DFT results

Within PBE+U, VSr₂TeO₆ (space group No. 166) is found to have a formation energy of -2.4 eV per atom.
VTaO₅ (space group No. 107) was studied in AM05 (remark: doubtful: it includes the strain energy of another functional's geometry), where its formation energy equals -2.4 eV per atom.
Within optB88-vdW, ordered CdS₀.₂Se₀.₄Te₀.₄ (space group No. 160) is found to have a formation energy of -0.5 eV per atom.
Within rev-vdW-DF2, ordered W₀.₂₅Mo₀.₇₅Se₂ (space group No. 187) is found to have a formation energy of -0.6 eV per atom.
BiLi₃O₄ (space group No. 31) was studied in LDA (remark: doubtful: it includes the strain energy of another functional's geometry), where its formation energy equals -1.7 eV per atom.
Within MACE-MPA-0 (machine-learned potential), violarite (Ni₂FeS₄) (space group No. 227) is found to have a formation energy of -0.4 eV per atom.
Within PBEsol, Ti₄CN₃ (space group No. 164) is found to have a formation energy of -1.6 eV per atom.
Within LDA, YTlTe₂ (space group No. 140) is found to have a formation energy of -0.8 eV per atom.